First-principles data

compound  space group  functional  RI at 589 nm (along b)  refractive index n for 589 nm light polarised almost normal to the a–b plane  refractive index for 589 nm light polarised at an angle of 8° to the a-axis
Cs4CeF7  C2/m  r2SCAN+U shifted to the HSE06 gap  1.46  1.47  1.48